First-principles data

Calculations on the reaction Ru(acac)3 → C15H20O6Ru* + H* (by C-H scission; Ru(acac)3 = tris(acetylacetonato)ruthenium) at a full inhibitor layer of bis(dimethylamino)dimethylsilane (bound by SiMe2(NMe2)2 → SiC6H17N2* + ½ H2; 1.9 per nm²) on Ru(0001) (clean surface) (1.57 nm² cell) with r2SCAN+rVV10 yield a transition-state C–H distance (reacting atoms) of 1.63 Å, a transition-state H–Ru distance (reacting atoms) of 2.32 Å and a transition-state C–Ru distance (reacting atoms) of 3.38 Å.

With r2SCAN+rVV10, we obtain for the reaction O-H* + HfCl4 → O-HfCl3* + HCl at a full inhibitor layer of 3-hexyne (bound by hexyne + H* → C6H11*; 2.8 per nm²), less one molecule per cell, on (0001) surface of wurtzite CoO bearing 5.7 bridging OH groups per square nanometre, representing cobalt native oxide (1.40 nm² cell) (remark: not checked against measurements) a net reaction energy with reactants and products at infinite separation of -1.70 eV.

With rev-vdW-DF2//r2SCAN+rVV10, we obtain for the reaction Mo(cht)(CO)3 → C10H7MoO3* + H* (by C-H scission, on the surface's metal atoms; Mo(cht)(CO)3 = tricarbonyl(cycloheptatriene)molybdenum) at a full inhibitor layer of ethanol (bound by EtOH → C2H5O* + ½ H2; 6.7 per nm²), less one molecule per cell, on clean TiN(100) (1.78 nm² cell) (remark: not checked against measurements) a transition-state energy relative to the separated reactants of 2.09 eV, an activation barrier relative to the adsorbed state of 2.62 eV and a ΔE‡ shift of the TS level by the inhibitor (inhibited − uninhibited, best site on each) of 2.25 eV.

With HSE06-D3(BJ)//r2SCAN+rVV10, we obtain for the reaction Ge2H6 → Ge2H5* + H* (with the H going to the surface's O) on amorphous HfO2 with 6.7 OH/nm² (1.19 nm² cell) (remark: r2SCAN+rVV10 missed its lab check on barriers; one patch of a glass that a learned potential made; other bonds change too) an activation barrier relative to the adsorbed state of 0.66 eV and a transition-state energy relative to the separated reactants of -0.16 eV.